| Crystal | Symmetry | Theory | Electronic permittivity | Lowest optical vibration [cm⁻¹] | Highest vibration at Γ, with the longitudinal shift [cm⁻¹] | Polar coupling factor 1/ε∞ − 1/ε0 |
|---|---|---|---|---|---|---|
| cubic Na4CaC3N6 | Im-3m | DFT (r2SCAN) | 3.02 | 108 | 2128 | 0.212 |